Simulation summary

Q: What does G0W0@ωB97X-D3(BJ)//ωB97X-D3(BJ) give for gaseous AlMe2(hmds) (name: (bis(trimethylsilyl)amido)dimethylaluminium) (remark: not checked against measurements)?
A: The binding energy of occupied level 14 (counted from the highest, with levels of like energy grouped) is 21.8 eV, the binding energy of occupied level 15 (counted from the highest, with levels of like energy grouped) is 22.1 eV, the binding energy of occupied level 16 (counted from the highest, with levels of like energy grouped) is 22.5 eV, the binding energy of occupied level 17 (counted from the highest, with levels of like energy grouped) is 22.9 eV and the binding energy of occupied level 18 (counted from the highest, with levels of like energy grouped) is 24.7 eV.